First-principles data

- Cd2Zn4S3Se3 [No. 25], Te_Se defect (site 2 of 3), 1 in 6: r2SCAN a-axis length 4.030 Å, b 4.045 Å, c lattice constant 17.26 Å, average bond length at the dopant site (4 nearest neighbors) 2.595 Å, volume change per atom 2.021 %
- Ga4As3Sb [No. 25], Ge_As defect (site 1 of 2), 1 in 12: PBEsol+D3(BJ) calculated E_gap (HOMO-LUMO) 0.000 eV
- AuGaSe2 [No. 33]: PBEsol frequency of the lowest Γ-point optical mode (negative values denote imaginary frequencies) 10.90 cm-1
- Ag2Al2SeS3 [No. 5]: HSE06 density ρ 4.173 g/cm³, average nearest-neighbor distance 2.352 Å, a-axis length 11.95 Å, b 5.762 Å, c lattice constant 5.844 Å, lattice angle β of the conventional cell 118.4 °
- Mg2InN [No. 166], (11-20)-oriented surface, 6.4 Å film: HSE06 (remark: doubtful: it includes the strain energy of another functional's geometry) γ_surf 1.19 J m-2
- Hf4Ti4C5 [No. 160]: r2SCAN density of states within about 0.4 eV of the Fermi energy 0.433 states/eV per atom
- La3Cr2N6 [No. 139], (101)-oriented surface, 7.5 Å film: PBEsol density of states within about 0.2 eV of the Fermi energy 0.388 states/eV per atom, spin polarization near the Fermi level 16.46 %
- RbCuF3, (100) film, about 12 Å thick, with H for the outermost F: PBEsol separation of the outermost nuclei along the surface normal 11.35 Å, nearest-neighbor distance between a substituted site and the rest of the film 1.485 Å
- Ba3Cu4Sb4 [No. 12]: r2SCAN+SOC (remark: doubtful: it includes the strain energy of another functional's geometry) ΔH_f -0.68 eV/atom
- Heusler FeCo2Ga: PBEsol magnetization M 1.25 μB/atom [observed: saturation moment per atom 1.29 μB (at 4.2 or 5 K)]
- Cu3V2O8, (001) film, about 12 Å thick, with S for the outermost O: PBEsol WF 5.71 eV
- In5N4P [R3m], (11-20) surface, 5.4 Å film: r2SCAN average nearest-neighbor distance 2.140 Å, height difference between the highest and lowest nuclei in the film 4.821 Å, smallest interatomic separation 2.064 Å
- TaMo3Se4Te4 [P1], neutral Te-on-Se antisite (site 2 of 4), 24-atom cell: r2SCAN+rVV10 average outward displacement of the defect's nearest neighbors 0.117 Å, max. displacement of host atoms 0.127 Å
- Ca2RuIrSn4 [No. 6]: r2SCAN atomic volume 22.3 Å³/atom
- Sc5ZrSb6 [C2/m], (010) surface, 18.4 Å film: r2SCAN average nearest-neighbor distance 2.898 Å, height difference between the highest and lowest nuclei in the film 16.94 Å, smallest interatomic separation 2.799 Å
- Hf6Fe5Ni [Immm], neutral Hf-on-Fe antisite (site 2 of 3), 24-atom cell: r2SCAN average outward displacement of the defect's nearest neighbors 0.094 Å, max. displacement of host atoms 0.102 Å
- AuCu2In4 [No. 12]: LDA ΔH_f -0.03 eV/atom
- VS [Pnma], (110) surface, 4.1 Å film: PBEsol γ_surf 1.40 J m-2
- PdNb2S6 [No. 12], W_Nb defect, 1 in 6: r2SCAN+D3(BJ) a-axis length 11.84 Å, b 3.258 Å, c lattice constant 9.894 Å, average bond length at the dopant site (7 nearest neighbors) 2.452 Å, volume change per atom -0.755 %
- TaRh2 [P63/mmc], neutral Ta vacancy, 36-atom cell, Rh-rich: r2SCAN defect formation energy -1.16 eV
- GeSSe [No. 25], atomically thin sheet, 2 layers: r2SCAN+rVV10 (remark: doubtful) electron affinity 4.03 eV
- V4NiGa [No. 65]: HSE12 calculated band gap 0.00 eV
- CsF2 [No. 139], K_Cs defect, 12.5% K: r2SCAN a-axis length 4.117 Å, c lattice constant 7.259 Å, average bond length at the dopant site (2 nearest neighbors) 2.759 Å, volume change per atom -3.346 %
- B6C [No. 166], Ga_B defect (next to 1 C), 1 in 48: PBEsol (remark: doubtful: the cell isn't fully relaxed) substitution energy 3.39 eV
- PdNi2Si3 [No. 99], Al_Si defect (site 1 of 6), 1 in 24: HSE06 density of states within about 0.4 eV of the Fermi energy 0.204 states/eV per atom
- UFe2B6 [No. 71], C_B defect (3-fold site), 1 in 18: PET-OMat-S (machine-learned potential) substitution energy 1.52 eV
- Sc2InGa4AlAs8 [Pm]: LDA calculated band gap 0.35 eV
- CaAuZn3 [No. 107]: HSE03 calculated band gap 0.00 eV
- SnHgS2 [No. 2], (110)-oriented surface, 9.2 Å film: HSE06 (remark: doubtful: it includes the strain energy of another functional's geometry) γ_surf 0.08 J m-2
- W3MoS4Te4 [No. 8], atomically thin sheet, 2 layers: r2SCAN+rVV10 calculated minimum direct energy gap 1.363 eV
- CdAt2, neutral Cd vacancy in a sheet, 36-atom cell, At-rich: r2SCAN defect formation energy 0.86 eV
- Ga4N3As [Cm], (010) surface, 5.0 Å film: LDA ionization potential 5.58 eV